DFT results

r²SCAN+U predicts that Cd2PdNpO6 (space group C2/m, monoclinic) has a main component V_zz of the EFG tensor at Cd of -10.7 ×10²¹ V/m² and a Cd-site field-gradient asymmetry parameter of 0.72. r²SCAN predicts that ScRuP (space group Pnma) has an average interband contribution to Im(ε) in the 800–2500 nm range of 25. r²SCAN gives Li2CrVSe4 (space group P2/m) a m(Cr) of 2.97 μB and a m(V) of 1.88 μB. r²SCAN+rVV10 gives TaSeBr (space group C2/m, monoclinic) a main component V_zz of the EFG tensor at Ta of -7.82 ×10²¹ V/m², a Ta-site field-gradient asymmetry parameter of 0.01, a magnitude of e²qQ/h at the Ta site of 600 MHz, a highest ν_NQR(Ta) of 128 MHz, a main component V_zz of the EFG tensor at Se of 2.97 ×10²¹ V/m² and a Se-site field-gradient asymmetry parameter of 0.29. r²SCAN shifted to the HSE06 gap gives SrRuF6 (space group P-1, triclinic) a computed energy difference ΔE (absorption onset minus band gap) of 0.05 eV, a direct absorption onset at α = 10 μm⁻¹ of 5.93 eV, a coefficient of direct absorption for 589 nm light of 0.00 per μm and a η_max of an ideal 0.5 μm thick solar cell (direct transitions only) of 3.4 %. r²SCAN predicts that Gd2Sc2Tl2O (space group I4/mmm, tetragonal) has a partial DOS of Gd 5d states at E_F per eV and Gd atom of 0.40, a partial DOS of Gd 4f states at E_F per eV and Gd atom of 0.021, a partial DOS of Sc 3d states at E_F per eV and Sc atom of 0.12, a partial DOS of Tl 6s states at E_F per eV and Tl atom of 0.005, a partial DOS of Tl 6p states at E_F per eV and Tl atom of 0.18 and a partial DOS of O 2p states at E_F per eV and O atom of 0.016. r²SCAN gives Th3Au2Si4 (space group C2/m, monoclinic) a Th 6d orbital occupancy per atom of 3.0, a barycentre of the filled part of the Th 6d band referenced to the Fermi energy of -2.73 eV, a Th 5f orbital occupancy per atom of 0.5, a barycentre of the filled part of the Th 5f band referenced to the Fermi energy of -2.19 eV, an Au 5d orbital occupancy per atom of 9.4 and a barycentre of the filled part of the Au 5d band referenced to the Fermi energy of -6.11 eV. r²SCAN predicts that Na2MnNpS4 (space group P2/m, monoclinic) has a spacing between the uppermost valence band and the next one of like spin of 0.22 eV. r²SCAN predicts that V5WRu2 (space group I4/mmm, tetragonal) has an average V Bader charge of 0.73 e, an average W Bader charge of -1.20 e and an average Ru Bader charge of -1.22 e. r²SCAN predicts that Fe3Ir13 (space group Amm2) has a volume per atom of 13.9 Å^3/atom. HSE06 predicts that V2MoSiO6 (space group P1, triclinic) has a computed E_g of 1.75 eV. r²SCAN predicts that Ca2ScRuO6 (space group P21/c, monoclinic) has an average Bader volume of Ca of 11.5 Å^3, an average Bader volume of Sc of 8.1 Å^3, an average Bader volume of Ru of 9.7 Å^3 and an average Bader volume of O of 12.9 Å^3. r²SCAN+U predicts that In2TiF6 (space group P-3m1, trigonal) has an ab-plane effective electron mass of 13 m_e and an effective mass of electrons along the crystallographic c axis of 25 m_e. r²SCAN+rVV10 gives HgAsP (space group R3m, rhombohedral) a bandgap pressure coefficient α_P of -270 meV/GPa, a computed change in band gap per unit volumetric strain of 6.63 eV, a computed volume deformation potential of the minimum direct band gap of 1.73 eV and a bulk modulus B of 24.6 GPa. r²SCAN predicts that Mg7Ni2Cu2 (space group C2/m, monoclinic) has an optical absorption per unit volume of a small spherical particle in water between 400 and 700 nm of 15 μm²/μm³ and an optical absorption per unit volume of a small spherical particle in water between 700 and 1350 nm of 3.8 μm²/μm³. r²SCAN + spin-orbit coupling gives Pb2CdI6 (space group P-31m, trigonal) a spin-splitting energy ΔE (VB) of 0.00 meV, a valence-band spin-splitting strength α_v of 0.00 eV Å, a spin-orbit-induced spin splitting in the conduction band of 0.00 meV and a linear spin-splitting coefficient of the conduction band of 0.00 eV Å. r²SCAN predicts that Y3PdAg2 (space group P4/mmm) has an average Bader volume of Y of 16.6 Å^3, an average Bader volume of Pd of 28.9 Å^3 and an average Bader volume of Ag of 29.7 Å^3. r²SCAN+rVV10 shifted to the HSE06 gap gives RbAu2PS4 (space group I222, orthorhombic) a computed energy difference ΔE (absorption onset minus band gap) of 0.56 eV, a direct absorption onset at α = 10 μm⁻¹ of 3.65 eV, a coefficient of direct absorption for 589 nm light of 0.00 per μm and a η_max of an ideal 0.5 μm thick solar cell (direct transitions only) of 7.9 %. r²SCAN+U+rVV10 predicts that NiSeO2 (space group C2, monoclinic) has an average Bader volume of Ni of 13.1 Å^3, an average Bader volume of Se of 18.3 Å^3 and an average Bader volume of O of 13.6 Å^3. r²SCAN gives La3NiCu3 (space group C2/m, monoclinic) a maximum ρλ over the transport axes of 40.2 ×10⁻¹⁶ Ω m². r²SCAN gives TiPdIn2 (space group Cmcm, orthorhombic) an In 5p orbital occupancy per atom of 2.3 and a barycentre of the filled part of the In 5p band referenced to the Fermi energy of -3.22 eV. r²SCAN+U+rVV10 predicts that K3TlMn2Br9 (space group P-3m1, trigonal) has a size of the spin moment per thallium atom with spin-orbit interaction included of 0.18 μB and a size of the spin moment per manganese atom with spin-orbit interaction included of 4.41 μB. r²SCAN gives Rb2NiNp3O12 (space group R-3m) a magnetic moment of 0.17 μ_B/atom. HSE06 gives CuCrZrS4 (space group P2/m, monoclinic) a computed E_g of 0.76 eV. r²SCAN gives MnFe3 (space group Imm2, orthorhombic) a shortest Fe–Fe distance of 2.49 angstrom and a shortest Mn–Mn distance of 2.49 angstrom. r²SCAN gives Mg8Pd (space group I4/mmm, tetragonal) a shortest Mg–Pd bond length of 2.82 angstrom and a shortest Mg–Mg distance of 2.99 angstrom. r²SCAN predicts that LaAg4Au (space group F-43m, cubic) has a Drude plasma frequency of 2.90 eV, an rms electron group velocity at E_F of 4.34 ×10⁵ m/s and an electrical resistivity times electron MFP of 29.1 ×10⁻¹⁶ Ω m². r²SCAN+rVV10 predicts that SrSn2Se4 (space group Pnma, orthorhombic) has a computed E_g of 0.99 eV. r²SCAN predicts that NiRuZnGa (space group Pmmm, orthorhombic) has an ε″ (interband, 3 eV) of 11 and an ε″ (interband, 5 eV) of 6.6. HSE06 predicts that LaTe2O5Br (space group I4/mmm, tetragonal) has a computed direct gap E_g^dir of 3.50 eV, a computed fundamental gap including spin–orbit effects of 3.29 eV and a computed min. direct gap (incl. SOC) of 3.41 eV. r²SCAN predicts that Pb3CdF8 (space group Pm-3m, cubic) has an average Bader volume of Pb of 20.6 Å^3, an average Bader volume of Cd of 14.5 Å^3 and an average Bader volume of F of 14.4 Å^3. r²SCAN predicts that PtInF6 (space group P-1) has an electron m* at 18° relative to the a–b plane normal of 1.4 m_e, a m_e* at 16° from a of 2.6 m_e and an electron effective mass m* along a direction tilted 22° from the reciprocal axis b* of 3.5 m_e.